Computed values

We ran SevenNet-l3i5 (machine-learned potential) on CdHgTe2 (space group P3m1, #156) and found that its E_f is -0.32 eV per atom.